Calculated properties

formula, system, theory, remark, harmonic vibrational frequency of the band's lowest mode [cm-1], harmonic wave number of the uppermost mode in the band [cm-1]
α-cristobalite SiO2(101) with 4.9 single silanols per nm², "band of the rock of CH3 bonded to N (the highest in wavenumber of 3 such; 3 modes per cell) at the reacting site after the step O-H* + Mo(NMe2)4 → O-Mo(NMe2)3* + HNMe2, 1.6 nm² cell", r2SCAN+rVV10, such values missed their lab check in r2SCAN+rVV10; the product may have lower forms, 1249, 1262